GGA-PBEsol gives the (10-10) surface of Pd3Ni3Ge2Si (P-62m) (10.7 Å film) a work function Φ of 4.72 eV.
r²SCAN gives the (10-10) surface of CaMgSc2Zn4 (R-3m) (4.1 Å film) a work function Φ of 3.24 eV.
HSE predicts that a slab cut parallel to the (11-20) plane of As2 Hf1 Mg1 (about 8 Å thick (on the ordered crystal's own axes), with Sb for the outermost As) (remark: doubtful: this k-mesh is coarse for a metal) has a work function Φ of 4.47 eV.
GGA-PBEsol gives the (1 1 0) Mo3 W4 surface (C2/m) (8.6 Å film) a work function Φ of 4.61 eV.
SCAN+rVV10 predicts that the (1 1 0) Sb1 Sc1 Se1 surface (P4/nmm) (5.4 Å film) has a work function Φ of 3.51 eV.
vdW-DF3-opt1 predicts that the (1 0 0) Fe1 Hf6 Ni1 surface (I4/mmm) (11.2 Å film) has a work function Φ of 4.05 eV.
r²SCAN+rVV10 gives the (1 0 0) Au2 In7 Sr3 surface (C2/m) (10.0 Å film) a work function Φ of 3.50 eV.
GGA-PBEsol gives the (010) surface of VRh5 (Cmmm) (16.9 Å film) a work function Φ of 4.84 eV.